First-principles data

Task: estimate the r2SCAN ΔSCF on r2SCAN+rVV10 geometries result for an N atom (in C16H40N4Ta; bonded to C and Ta) of reacted Ta(NtBu)(NEt2)3 (turned into C16H40N4Ta (with H from the slab, on O)) on surface-hydroxylated m-HfO$_{2}$($\bar{1}$11) (2.3 OH_t and 2.3 OH_br per nm²) (adsorbed at a surface density of 0.57 × 10¹⁴ per cm²) (remark: not checked against measurements; other products may be lower).
Answer: core-level N 1s binding-energy shift (relative to N bonded to C and Ta in gaseous Ta(NtBu)(NEt2)3) -0.21 eV, initial-state part of the N 1s shift (relative to N bonded to C and Ta in gaseous Ta(NtBu)(NEt2)3) 0.59 eV and final-state (screening) part of the N 1s shift (relative to N bonded to C and Ta in gaseous Ta(NtBu)(NEt2)3) -0.80 eV

Task: estimate the r2SCAN+rVV10 result for a gain peak (mostly the C-O stretch of CO bonded to W; the higher in wavenumber of 2 such) in the infrared difference spectrum (after less before, reacting groups only, field normal to the surface, 20 cm-1 line width) of the step W(CO)6 → W(CO)5* + CO* on adsorbate-free Mo(110) (supercell cross-section 1.1 nm²) (remark: such values missed their lab check in r2SCAN+rVV10; the product may have lower forms).
Answer: harmonic wavenumber 2093 cm-1

Q: What does rev-vdW-DF2//r2SCAN+rVV10 give for the removal of one surface atom as TiF4(g) on initially clean TiO$_{2}$-terminated tetragonal SrTiO$_{3}$(001) slab with 7.4 HF per square nanometre adsorbed (1.21 nm^2 surface supercell) (remark: not checked against measurements; a rebuilt layer, which a real surface needn't reach; an upper bound)?
A: The removal energy (at the easiest site found, with any ligands taken from the surface) is 5.05 eV.

Q: What does DFT-PBEsol give for the Pt_3 cluster supported on bare rutile TiO$_{2}$(110) (lowest-energy isomer identified, without surface reaction) (remark: the same calculation in r2SCAN+rVV10 missed its lab check; the program warned about an electronic state; depends on the slab's thickness)?
A: The binding energy per atom against free atoms (positive if bound) is 4.16 eV.

Task: estimate the hybrid DFT (HSE06) result for H interstitial near the amorphous ZrO$_{2}$/amorphous Al$_{2}$O$_{3}$ interface (on the a-Al$_{2}$O$_{3}$ side, 1.4 Å from interface 2, bonds: 1 O at charge +1, 1 Zr at charge -1) (remark: one site in one model; includes a wider rearrangement of the stack; the H stays a proton, with its electrons on the stack's own atoms; its depth differs with its charge; this method missed its lab check).
Answer: effective correlation energy U (charge 0) -1.46 eV

Task: estimate the DFT-PBEsol result for the band of the antisymmetric N-C stretch of CH3 bonded to N (mixed with the rock of CH3 bonded to N; one mode per cell) at the reacting site after the step O-Hf(C5H5)(NMe2)2* → O-HfH(C5H5)(NMe2)* + MeN=CH2 (earlier: HfCp(NMe2)3 binds at O-H and loses NMe2 as HNMe2) on α-cristobalite SiO$_{2}$(101) with a single-silanol density of 4.9 nm⁻² (supercell cross-section 1.6 nm²) (remark: not checked against measurements; the product may have lower forms).
Answer: infrared intensity (per cell, field normal to the surface) 16 km/mol

Task: estimate the DFT (r2SCAN) result for an In atom (bonded to 5 O; 3.39 Å from the defect) at an O vacancy with one H 3.0 Å away (charge +1; as H on metal; the missing O was bonded to 2 In and 2 Ga; the metals nearest to the vacant site are In at 2.2 Å, Ga at 2.4 Å, Ga at 2.4 Å, In at 2.8 Å and Ga at 3.4 Å) in a-InGaO (In:Ga = 1:1) (remark: such values missed their lab check, which had only other elements; a learned potential made the glass).
Answer: quadrupole coupling C_Q of ¹¹⁵In -171 MHz and field-gradient asymmetry η 0.46

Q: What does DD-r2SCAN give for a selenium dopant on an oxygen site in wurtzite zinc monoxide (P6$_{3}$mc, No. 186) (most stable configuration of each charge state) (remark: not checked against measurements)?
A: The transition level above valence band (+1/0) is 0.69 eV, the pressure coefficient of the transition level's height above the valence band (+1/0) is -9 meV/GPa and the pressure coefficient of the transition level's depth below the conduction band (+1/0) is 25 meV/GPa.

Task: estimate the binary-encounter-Bethe (BEB) theory on Hartree-Fock orbitals with an ωB97M-V threshold result for gaseous GeI2 (name: diiodogermylene) (remark: this method missed its lab check).
Answer: peak total electron-impact ionization cross section 14.4 Å²

Task: estimate the TASK on r2SCAN geometries result for 4H-SiC (P63mc) with O on 6.25% of the C sites (3.0×10²¹ cm⁻³) (periodic array of neutral dopants, site beside 4 Si (hexagonal), at the undoped r2SCAN lattice, site symmetry m, no spin-orbit coupling) (remark: not checked against measurements; the structure may be peculiar to so small a cell; another form is close in energy, and other methods may prefer it).
Answer: shift of the valence band edge on doping (aligned at the host's cores) -0.192 eV, spectral weight kept by the valence band edge 82 % and share of the valence band edge on O 0.9 %

Task: estimate the HISS result for As replacing Ga near the interface of Al$_{2}$O$_{3}$ on As-terminated GaAs(001) (2.5 Å deep in GaAs at the lower interface 2, As-terminated GaAs(001)/Al$_{2}$O$_{3}$, 4 As neighbours) (remark: one site in one model; shallow levels aren't counted).
Answer: stable charge with the Fermi level at the VBM of GaAs 2 e and stable charge with the Fermi level at the CBM of GaAs 0.00 e

Q: What does LAK on r2SCAN geometries give for a Zn atom (neighbours O at 1.93, 2.05 and 2.31 Å; H at 1.60 Å; nearest metal Ga at 2.83 Å; 1.6 Å from the defect) at interstitial H (charge -1; as H on metal; nearest metals Zn at 1.6 Å, Zn at 1.8 Å, Zn at 2.9 Å, In at 3.3 Å and Ga at 3.5 Å) in amorphous InGaZnO_x (In/Ga/Zn molar ratio 1/2/1) (remark: such values missed their lab check; a learned potential made the glass; usually not the lowest form at this charge; includes a lasting rearrangement of the glass; the sign means little, as η is near 1)?
A: The quadrupole coupling C_Q of ⁶⁷Zn is -28.3 MHz and the field-gradient asymmetry η is 0.98.

Task: estimate the rev-vdW-DF2//r2SCAN+rVV10 result for Cl-substituted rutile GeO$_{2}$(110) (initially bare, 5.6 O/nm² replaced, 2 Cl per O) (1.07 nm^2 surface supercell) (remark: a rebuilt layer, which a real surface needn't reach; sensitive to the slab's thickness).
Answer: shift of the vacuum level from the unmodified surface (against the potential deep in the slab) -0.71 eV

Task: estimate the binary-encounter-Bethe (BEB) theory on G0W0 levels//ωB97X-D3(BJ) result for gaseous HfCl(OH)2 (name: chlorodihydroxohafnium) (remark: not checked against measurements).
Answer: total electron-impact ionization cross section at 8 eV 0.191 Å², total electron-impact ionization cross section at 10 eV 0.558 Å², total electron-impact ionization cross section at 12 eV 0.947 Å², total electron-impact ionization cross section at 15 eV 2.68 Å², total electron-impact ionization cross section at 20 eV 5.40 Å² and total electron-impact ionization cross section at 30 eV 8.93 Å²

Task: estimate the hybrid DFT (HSE06) result for V_O with added F near the a-Al$_{2}$O$_{3}$/a-SiO$_{2}$ interface (0.5 Å into the a-Al$_{2}$O$_{3}$ from interface 2) (remark: one site in one model).
Answer: net spin moment (charge state -1) 0.00 μB, length of the F atom's shortest bond, to Al (charge state -1) 1.748 Å and intrinsic atomic orbital (IAO) charge of the F atom (charge state -1) -0.49 e

Task: estimate the PBE0-D3(BJ)//ωB97X-D3(BJ) result for the abstraction Zn(C$_{2}$H$_{5}$)$_{2}$(g) + CH$_{3}$(g) → Zn(C$_{2}$H$_{4}$)(C$_{2}$H$_{5}$)(g) + CH$_{4}$(g).
Answer: reaction enthalpy at 298 K -51.5 kJ/mol

Q: What does PBE0-D3(BJ) on r2SCAN+rVV10 geometries give for the reaction P=O + H2 → P(H)-OH of one molecule with one P=O bond in phosphorus-doped oxide (PSG) with 1 P per 8 Si (Si$_{32}$P$_{4}$O$_{74}$ cell) (at a 1.45 Å bond chosen as representative, where the P under attack has four O neighbors at 1.45, 1.57, 1.57 and 1.58 Å and the O of the double bond is bonded to 1 P) (remark: the same calculation in r2SCAN+rVV10 missed its lab check on reaction energies; the glass is a bond-switching model)?
A: The reaction energy (from the free gas and the empty glass, negative if favourable) is 0.66 eV.

Q: What does HSE06 on r2SCAN+rVV10 geometries give for a CuInP2S6-type monolayer of CuInP2Se6 (at -2% biaxial strain, in a form with no polar shift, on the polar form's lattice) (remark: not checked against measurements; rough at this method's coarser settings)?
A: The energy relative to the polar form is 39.29 meV per 10-atom cell.

Task: estimate the HSE06 on r2SCAN geometries result for an O atom (bonded to 1 In and 3 Zn; 3.32 Å from the defect) at an O vacancy (charge +2; the missing O was bonded to 4 Zn; nearest metals Zn at 1.8 Å, Zn at 1.9 Å, Zn at 2.0 Å, Zn at 2.1 Å and Zn at 3.0 Å) in a-InZnO (In:Zn = 1:3) (remark: such values missed their lab check; a learned potential made the glass).
Answer: quadrupole coupling C_Q of ¹⁷O -3.49 MHz

Task: estimate the scalar-relativistic Hartree-Fock result for an isolated neutral Re–Tl atom pair (lowest state found, impact parameter b = 0, vs. E$_{cm}$) (remark: not checked against measurements).
Answer: distance of closest approach (at 300 eV) 1.034 Å, distance of closest approach (at 1000 eV) 0.786 Å and distance of closest approach (at 3000 eV) 0.592 Å

Q: What does DFT (r2SCAN) give for an In atom (with a share of the trapped electrons; neighbours O at 2.11 and 2.16 Å; nearest metal Ga at 3.18 Å; 2.97 Å from the defect) at interstitial H (charge -1; as a hydroxyl; nearest metals Ga at 2.3 Å, Zn at 2.4 Å, In at 3.0 Å, Ga at 3.1 Å and In at 3.1 Å) in amorphous In-Ga-Zn oxide (In:Ga:Zn = 1:1:2) (remark: a learned potential made the glass; it may ionize in a larger cell; metals trap two of the electrons, and in HSE06 such forms are almost never as stable as charge +1)?
A: The gain of s electrons in the atom's sphere (relative to the same atom without the defect) is 0.35.

Q: What does ωB97M-V//ωB97X-D3(BJ) give for the product complex of the gas-phase ligand exchange Al(CH3CH(CH3)O)(CH3)2 + In(CH3)3 → Al(CH3)3 + In(CH3CH(CH3)O)(CH3)2 (spin singlet) (remark: not checked against measurements)?
A: The enthalpy at 298 K relative to the separated reactants is -104.5 kJ/mol.

Q: What does LAK on r2SCAN geometries give for an O atom (bonded to 1 In, 2 Ga and 1 Zn; 2.91 Å from the defect) at an O vacancy (charge +2; the missing O was bonded to 3 Ga and 1 Zn; nearest metals Ga at 2.1 Å, Ga at 2.3 Å, Ga at 2.3 Å, Zn at 2.4 Å and Ga at 3.0 Å) in amorphous InGaZnO_x (In/Ga/Zn molar ratio 1/3/2) (remark: such values missed their lab check; a learned potential made the glass)?
A: The quadrupole coupling C_Q of ¹⁷O is -2.10 MHz.

Q: What does B2GP-PLYP-D3(BJ)//ωB97X-D3(BJ) give for the gas-phase dissociative ionization e⁻ + CoCp(CO)(CNMe) → Co(CO)(CNMe)⁺ + Cp + 2 e⁻ (CNMe: methyl isocyanide) (remark: not checked against measurements)?
A: The thermochemical threshold energy at 0 K is 10.18 eV.